compound  space group  experiment  method  result
ErGa3  Pm-3m  -  r2SCAN  crystal density 8.41 g/cm^3; E_hull (compound itself excluded from the hull) 16 meV/atom; Fermi-level density of states 0.42 per eV per atom
AlAsO4  Cmmm  AlAsO4 (alarsite, P3121): density = 3.32 g/cm³  r2SCAN  crystal density 5.13 g/cm^3; E_hull (compound itself excluded from the hull) 11 meV/atom; atomization energy per atom 5.14 eV per atom
Hf4Co4SnSb3  P-43m  -  r2SCAN  crystal density 10.79 g/cm^3; E_hull (compound itself excluded from the hull) 22 meV/atom; atomization energy per atom 5.20 eV per atom; Fermi-level density of states 0.92 per eV per atom
WTe7O24  R-3  -  r2SCAN  crystal density 6.50 g/cm^3
ordered Mg0.5Zn0.5S  P3m1  -  r2SCAN  crystal density 3.02 g/cm^3; E_hull (compound itself excluded from the hull) 32 meV/atom; atomization energy per atom 3.57 eV per atom
MoAg2O4  Fd-3m  density = 6.18 g/cm³ (cubic, 298 K)  r2SCAN+U  crystal density 6.20 g/cm^3; E_hull (compound itself excluded from the hull) -22 meV/atom
Tl2Pb2Zr2TaNbO12  Pm  -  r2SCAN  crystal density 8.75 g/cm^3; E_hull (compound itself excluded from the hull) 28 meV/atom; atomization energy per atom 6.04 eV per atom
W2Na2O7  P21  -  r2SCAN  crystal density 6.41 g/cm^3; E_hull (compound itself excluded from the hull) 6 meV/atom; atomization energy per atom 5.78 eV per atom